{"formula": "nickel monosilicide (NiSi)", "sg": "Pnma", "case": "added S atom, having taken the site of one Ni, which it pushed off", "xc": "r2SCAN meta-GGA", "remark": "not checked against measurements; a host atom left its site as it relaxed", "formation energy relative to that of S's most stable site (extreme Ni-rich limit, where a native defect costs no energy) [eV]": 3.54, "formation energy relative to that of S's most stable site (extreme Si-rich limit, where a native defect costs no energy) [eV]": 1.91, "formation energy relative to that of S's most stable site (chemical potentials midway between their two extremes) [eV]": 2.48}